| Crystal | Space group | Case | Functional | Remark | Result | measured |
|---|---|---|---|---|---|---|
| (11-20)-oriented BaGa2Ge2 surface | P-3m1 | 10.8 Å film | TM | doubtful: it includes the strain energy of another functional's geometry | surface energy 0.6 J/m2 | - |
| orthorhombic SiSe2 | Ibam | substitutional platinum on the silicon site (Pt_Si), 1 in 12 | HSE06+D3(BJ) | - | theoretical widest gap near the Fermi level 1.527 eV; theoretical gap between filled and empty levels 1.527 eV | undoped SiSe2 (phase not stated): band gap = 2.4 eV |